First-principles data

When a substitutional nickel impurity at the cobalt site in Cr2CoGaO6 (space group R3, no. 146) (14.3% Ni substitution) is calculated with HSE (remark: doubtful), the calculated largest spacing between adjacent energy levels near the Fermi level is 1.449 eV, the calculated HOMO-LUMO energy gap ΔEHL is 1.297 eV, the net μ_spin per cell is 39 μ_B and the maximum local spin moment is 2.882 μ_B.

When GaAlS3 (space group R32) is calculated with AM05, the calculated largest spacing between adjacent energy levels near the Fermi level is 1.362 eV and the calculated HOMO-LUMO energy gap ΔEHL is 1.362 eV.

When a substitutional bismuth impurity at the antimony site in B4PAsSb2 (space group I-42m, no. 121) (1-in-8 replacement) is calculated with HSE, the calculated largest spacing between adjacent energy levels near the Fermi level is 1.264 eV and the calculated HOMO-LUMO energy gap ΔEHL is 1.264 eV.

When a neutral S vacancy (next to 1 La, 2 Na and 3 Sr) in NaSr2LaS4 (space group P2/m) (32-atom cell) is calculated with GGA-PBEsol (remark: doubtful: the moment doesn't fit the electron count, so bands are partly filled on this k-mesh), the calculated largest spacing between adjacent energy levels near the Fermi level is 1.632 eV and the calculated HOMO-LUMO energy gap ΔEHL is 0.000 eV.

When an atomically thin sheet of SnGeBi4Te8 is calculated with GGA-PBEsol, the calculated largest spacing between adjacent energy levels near the Fermi level is 0.595 eV and the calculated HOMO-LUMO energy gap ΔEHL is 0.595 eV.

When a substitutional tantalum impurity at the molybdenum site (site 2 of 2) in Ca3MoO6 (space group R-3, no. 148) (1-in-4 replacement) is calculated with DSH, the calculated largest spacing between adjacent energy levels near the Fermi level is 3.596 eV, the calculated HOMO-LUMO energy gap ΔEHL is 1.603 eV, the net μ_spin per cell is 1 μ_B and the maximum local spin moment is 0.194 μ_B.

We ran DD-RSH-CAM on Ge substituting for Cu in delafossite LaCuO2 (space group R-3m) (1 in 8) and found that its calculated largest spacing between adjacent energy levels near the Fermi level is 1.931 eV, its calculated HOMO-LUMO energy gap ΔEHL is 1.931 eV, its net μ_spin per cell is 1 μ_B and its maximum local spin moment is 0.118 μ_B.

We ran vdW-DF2 on Bi3Sb3Se2Te7 (space group P3m1, no. 156) and found that its calculated largest spacing between adjacent energy levels near the Fermi level is 0.207 eV and its calculated HOMO-LUMO energy gap ΔEHL is 0.207 eV.

When a substitutional iridium impurity at the arsenic site (site 3 of 4) in AsS2 (space group P2_1, no. 4) (1-in-8 replacement) is calculated with r2SCAN+rVV10, the calculated largest spacing between adjacent energy levels near the Fermi level is 0.730 eV and the calculated HOMO-LUMO energy gap ΔEHL is 0.730 eV.

We ran r²SCAN on a neutral arsenic antisite on the manganese site (site 1 of 2) in LiMnAsO5 (space group P-1, no. 2) (calculated in a cell of 32 atoms) and found that its calculated largest spacing between adjacent energy levels near the Fermi level is 1.019 eV and its calculated HOMO-LUMO energy gap ΔEHL is 0.000 eV.

When ferroelectric LiTaO3 (space group R3c) is calculated with revM11, the calculated largest spacing between adjacent energy levels near the Fermi level is 11.21 eV and the calculated HOMO-LUMO energy gap ΔEHL is 11.21 eV. In experiments on LiTaO3 (R3c), the band gap is 4.7 eV.

We ran HSE06+SOC on a neutral nitrogen interstitial in BaLaNO (space group Pca2_1, no. 29) (calculated in a cell of 32 atoms) and found that its calculated largest spacing between adjacent energy levels near the Fermi level is 1.450 eV, its calculated HOMO-LUMO energy gap ΔEHL is 1.450 eV, its net μ_spin per cell is 1 μ_B, its maximum local spin moment is 0.257 μ_B and its maximum absolute m_orb over all atomic sites is 0.011 μ_B.

When a substitutional iron impurity at the zinc site (site 3 of 4) in Zn6SSe5 (space group Pmm2, no. 25) (1-in-24 replacement) is calculated with r2SCAN+rVV10, the calculated largest spacing between adjacent energy levels near the Fermi level is 0.870 eV and the calculated HOMO-LUMO energy gap ΔEHL is 0.870 eV.

When a substitutional fluorine impurity at the oxygen site in RbAgO2 (space group Pmmm, no. 47) (1-in-16 replacement) is calculated with r²SCAN (remark: doubtful), the calculated largest spacing between adjacent energy levels near the Fermi level is 0.322 eV.

We ran HISS on a substitutional gold impurity at the germanium site in Ge2N2O (space group Cmc2_1, no. 36) (1-in-12 replacement) (remark: doubtful: the cell isn't fully relaxed) and found that its calculated largest spacing between adjacent energy levels near the Fermi level is 2.599 eV, its calculated HOMO-LUMO energy gap ΔEHL is 2.599 eV, its net μ_spin per cell is 1 μ_B and its maximum local spin moment is 0.637 μ_B.

We ran HSE on a neutral indium antisite on the gadolinium site (site 1 of 2) in Gd3InO6 (space group Cmc2_1, no. 36) (calculated in a cell of 40 atoms) and found that its calculated largest spacing between adjacent energy levels near the Fermi level is 3.642 eV, its calculated HOMO-LUMO energy gap ΔEHL is 3.642 eV, its net μ_spin per cell is 77 μ_B and its maximum local spin moment is 6.936 μ_B.